formula  space group  case  method  remark  result
La$_{8}$CuSn$_{2}$  P$\bar{1}$, No. 2  -  DFT (PBEsol)  -  volume 30.0 Å³/atom
InGa$_{2}$As$_{2}$Sb(100)  I$\bar{4}$m2, No. 119  8.4 Å slab  DFT-LDA  doubtful: it includes the strain energy of another functional's geometry  surface energy 0.69 J/m2
Al$_{2}$GeTe  I$\bar{4}$2d, No. 122  -  DD-PBE0  -  calculated band gap 1.46 eV
CaLa$_{4}$Ag$_{5}$(110)  P4/mmm, No. 123  10.5 Å slab  HISS  -  density of states within about 0.2 eV of the Fermi level 0.733 states/eV per atom
NiSiP2  P3m1  (11-20) surface, 3.4 Å film  hybrid DFT (HSE06)  doubtful: it includes the strain energy of another functional's geometry  surface energy 0.93 J/m2
MgAu$_{2}$Sn(110)  Fm$\bar{3}$m, No. 225  4.8 Å slab  r²SCAN+SOC  doubtful: it includes the strain energy of another functional's geometry  surface energy 0.58 J/m2
Ag3Sn  P63/mmc  (0001) surface, 9.5 Å film  DFT (r2SCAN)  -  surface energy 0.66 J/m2
β1-trinickel silicide  -  Be substituting for Ni ($\mathrm{Be_{Ni}}$), substituted fraction x = 1/24  hybrid DFT (HSE06)  -  substitution energy -0.66 eV
Zr4CN3  P-3m1  -  HISS  -  density of states within about 0.2 eV of the Fermi level 0.207 states/eV per atom
Sc$_{3}$GeN$_{2}$  P6$_{3}$/mmc, No. 194  C substituting for N ($\mathrm{C_{N}}$), substituted fraction x = 1/12  DFT (PBEsol)  -  density of states within about 0.4 eV of the Fermi level 0.224 states/eV per atom
Cs$_{2}$TcBr$_{6}$  -  (110) surface slab, film thickness ~11 Å, plane indexed on the ordered lattice, I replacing the outermost Br atoms  hybrid DFT (HSE06)  doubtful: the cells may be in different spin or electronic states, so their differences needn't come from the stated change  density of states within about 0.2 eV of the Fermi level 0.444 states/eV per atom
La$_{2}$NiAgZn(001)  P2$_{1}$/m, No. 11  20.7 Å slab  hybrid DFT (HSE06)  doubtful: it includes the strain energy of another functional's geometry  surface energy 0.68 J/m2
Mg$_{4}$Pt$_{2}$Ag(0001)  R$\bar{3}$m, No. 166  14.2 Å slab  hybrid DFT (HSE06)  doubtful: it includes the strain energy of another functional's geometry  surface energy 0.93 J/m2
Y$_{2}$NiGe$_{2}$  C2/m, No. 12  -  DFT (r2SCAN)  doubtful: it includes the strain energy of another functional's geometry  formation energy -0.90 eV/atom
β-indium monoselenide  P6$_{3}$/mmc, No. 194  Cd substituting for In ($\mathrm{Cd_{In}}$), substituted fraction x = 1/16  r²SCAN+rVV10  doubtful: the moment doesn't fit the electron count, so bands are partly filled on this k-mesh  net spin moment of the cell 0.556 μB; largest spin moment on one atom 0.040 μB
LiSrZnF$_{6}$(11$\bar{2}$0)  P312, No. 149  7.7 Å slab  HSE12s  -  work function 9.99 eV
Ca$_{3}$Mg$_{2}$Al  P4/mmm, No. 123  -  PET-MAD-S 1.6 (machine-learned potential)  -  bulk modulus 29 GPa
LaPtGe$_{3}$(100)  I4mm, No. 107  6.7 Å slab  HISS  -  density of states within about 0.2 eV of the Fermi level 0.391 states/eV per atom
Ti2Cr2CuTe8  Imm2  -  hybrid DFT (HSE06)  -  magnetic moment 0.45 μB/atom
MgLaNO  Pmc2$_{1}$, No. 26  neutral N monovacancy ($\mathrm{V_{N}}$), 32-atom supercell  DFT (r2SCAN)  -  net spin moment of the cell 1 μB; largest spin moment on one atom 0.040 μB
NbWAl$_{6}$  C2/m, No. 12  -  optB88-vdW  -  density of states within about 0.4 eV of the Fermi level 0.390 states/eV per atom
W$_{2}$TiMoTe$_{8}$  P1, No. 1  -  r²SCAN+rVV10  -  lattice constant a 3.574 Å; lattice constant b 6.227 Å; lattice constant c 14.50 Å
IrSbS(100)  Pca2$_{1}$, No. 29  6.0 Å slab  DFT (r2SCAN)  -  surface energy 1.16 J/m2
TaPd$_{6}$Bi  P4/mmm, No. 123  neutral Pd monovacancy ($\mathrm{V_{Pd}}$) (next to 8 Pd and 4 Ta), 32-site supercell, all Δμ = 0 relative to the elemental phases  r²SCAN+SOC  doubtful: it includes the strain energy of another functional's geometry  formation energy 1.85 eV